Simulation summary

| crystal | space group | system | method | remark | result |
|---|---|---|---|---|---|
| Lu2Br5 | P21/m | - | r2SCAN+D3(BJ) | doubtful: the average over energy may be far from the value at the Fermi level itself, and can even change the other way | density of electronic states g(E) within roughly 0.4 eV on either side of the Fermi level 0.363 states/eV per atom |
| Fe2InSi | P4/mmm | magnetic moments reversed on every other (110) plane | r2SCAN | - | net magnetization 0.00 μB per atom |
| Nb2WVS8 | Cmmm | - | AM05 | - | net magnetization 0.11 μB per atom |
| KSrAs | P4/nmm | - | r2SCAN | - | threshold energy for strong absorption (10 per micrometer) 2.295 eV; spectral reflectance at 589 nm 25.43 %; RI at 589 nm 3.000; imaginary refractive index (589 nm) 0.303; RI at 193 nm 0.744; imaginary refractive index (193 nm) 1.104 |
| CoNi2InSb | P-6m2 | uniaxial [1-100] strain of +1.5% | LAK | - | computed band gap E_g 0.00 eV |
| CoSnAl2 | Cmcm | on the lattice of CoGaAl2 | r2SCAN+rVV10 | - | density of electronic states g(E) within roughly 0.2 eV on either side of the Fermi level 0.391 states/eV per atom |
| AsSb2Se4 | R-3m | - | LDA | - | computed band gap E_g 0.00 eV |
| C10H8N6 | P2_1 | - | rVV10 | doubtful | harmonic mean of the directional hole effective masses 8.003 m_e |
| ZrMnTe4 | P-3m1 | - | r2SCAN+rVV10 | - | volume per atom 28.8 Å³ per atom |
| Sr3Bi2Se6 | R-3m | uniaxial [1-100] strain of -2.4% | HSE06+D3(BJ) | - | computed E_g (direct) 1.326 eV |
| Cd5HgS3Te3 | Cm | biaxial ε_∥ = +1.6%, (001) plane | Stillinger-Weber (force field) | - | volume per atom 29.6 Å³ per atom |
| MoCo4Ga3 | P4/mmm | - | LDA (VWN) | - | density of electronic states g(E) within roughly 0.2 eV on either side of the Fermi level 0.633 states/eV per atom |
| MgCdHg2Se4 | R3m | R3m order with 40% unlike pairs | N12 | - | computed band gap E_g 0.00 eV |
| Ta2Ir | I4/mmm | uniaxial [001] strain of -1% | HSE06 | - | density of electronic states g(E) within roughly 0.2 eV on either side of the Fermi level 0.757 states/eV per atom; Fermi velocity averaged over the Fermi surface 4.386 10⁵ m/s |
| U3O8 | Cmmm | started as C222 | BEEF-vdW | doubtful | density of electronic states g(E) within roughly 0.4 eV on either side of the Fermi level 0.490 states/eV per atom; spin polarization ratio near the Fermi energy 92.06 % |
| V3W2 | R-3m | - | LAK | - | computed band gap E_g 0.00 eV |